Within r2SCAN+rVV10, monoclinic Rb2Pd3P2 (C2) is found to have a PDOS(EF) of palladium 4d orbitals per eV per atom of Pd of 0.32 and a PDOS(EF) of phosphorus 3p orbitals per eV per atom of P of 0.76. Within DFT-r2SCAN, monoclinic La2AuSn2 (C2/m) is found to have a mean La Bader volume of 25.3 Å³, a mean Au Bader volume of 28.2 Å³ and a mean Sn Bader volume of 31.2 Å³.